| formula | case | method | remark | result |
|---|---|---|---|---|
| surface reaction MoBr4_ads → MoBr3_ads + Br_ads on Mo(110) with 10.7 × 10¹⁴ cm⁻² of preadsorbed H | simulation cell of 1.12 nm² in the surface plane | rev-vdW-DF2 | - | Mo-Br separation at the saddle point for the dissociating bond 4.09 Å; modulus of the imaginary harmonic frequency of the transition structure on a rigid slab 64 cm^-1; net Bader charge on the adsorbate in the activated complex -1.06 e; ZPE correction to the forward barrier 0.00 eV |
| bilayer of H-MoSeTe (Te-Mo-Se from the bottom) on H-MoSeTe (Se-Mo-Te from the bottom) sliding from AbA BaB to AbA CbC stacking | stacking sequence read from the bottom up, capital letters denote anions | LDA | not checked against measurements | in-plane lattice parameter a constrained to the monolayer value 3.355 Å; barrier height ΔE for sliding out of the AbA BaB registry 65.50 meV per unit cell; sliding barrier per unit area Eb/A from AbA BaB stacking 6.719 meV/Å²; interlayer sliding barrier starting from AbA CbC stacking 0.27 meV per unit cell; peak shear stress τ_peak for interlayer slip from AbA BaB stacking 1203 MPa |
| Ga-Zn-O in the amorphous phase (Ga:Zn at. ratio 2:1) | Ga atom (bonded to 4 O at 1.81 to 1.96 Å) (the lower in coupling of 2 such), melt-quench model no. 4, without defects | HSE06 on r²SCAN geometries | such values missed their lab check; a learned potential made the glass | ⁷¹Ga quadrupolar coupling constant C_Q 20.6 MHz |
| α-cristobalite SiO2(101) slab bearing 4.9 single silanols (≡Si-OH) per square nanometer of surface | band of the O-H stretch of hydrogen-bonded OH bonded to Si (one mode per cell) at the reacting site after the step Hf-O-H* + Zr(NMe2)4 → Hf-O-Zr(NMe2)3* + HNMe2 (earlier: HfCl4 binds at O-H and loses Cl as HCl, then H2O replaces the grafted group's Cl with OH, releasing HCl (three times)), lateral cell size 1.6 nm² | r²SCAN+rVV10 | such values missed their lab check in r2SCAN+rVV10; the product may have lower forms | harmonic wavenumber 2009 cm^-1; harmonic band position after H → D exchange 1503 cm^-1 |